DFT results

- O-deficient site (V_O) with added H close to the a-Al2O3/a-InGaZnO4 interface, depth in a-Al2O3 = 0.4 Å, relative to interface 2: TASK (remark: one site in one model; a metastable level in HSE06; the passivant doesn't stay bonded at the defect; includes a wider rearrangement of the stack; the same calculation in HSE06 missed its lab check) (+2/+1) charge transition level above the VBM of amorphous InGaZnO4 0.82 eV
- substitutional N at the O site in a-InGaZnO with In:Ga:Zn = 2:1:1, original O-site coordination: 1 Zn + 3 In at 1.97, 2.16, 2.18 and 2.26 Å, respectively: DFT-HSE06 (remark: a learned potential made the glass; not checked against measurements, and a related check on crystals missed; one site in one model) ΔE_rxn of O vacancy filling (½N2 reference, charge 0 → -1, E_F = E_C, negative when favored) 0.49 eV, ΔE_rxn of O vacancy filling (½N2 reference, charge +2 → -1, E_F = E_C, negative when favored) 0.77 eV
- hydrogen-terminated silicon (110) surface with one H atom on each topmost Si, reaction Si-H* + PH2(tBu) → Si-PH2* + isobutane (PH2(tBu) = (tert-butyl)phosphine), 1.25 nm² supercell: HSE06-D3(BJ)//r2SCAN+rVV10 (remark: r2SCAN+rVV10 missed its lab check on barriers; from a constrained structure, not a true saddle) activation barrier from the adsorbed state 3.68 eV, E_TS relative to the separated reactants 3.29 eV
- Al substituting for Ta in amorphous TaN, averaged over sites: PBEsol on r2SCAN geometries (remark: not checked against measurements; a learned potential made the glass; some hops don't start from their lowest state; sites were chosen for an easy hop of the host's atom) vacancy binding energy, E_b, with a neighbouring Ta vacancy (positive if attractive) 0.24 eV, vacancy-hop activation energy relative to Ta self-diffusion (migration barrier difference minus binding energy) -1.72 eV